We ran r²SCAN+rVV10 on the (11-20) surface plane of HgIn₄As₄Se (space group R3m, rhombohedral) and found that its surface energy is 0.61 J/m2.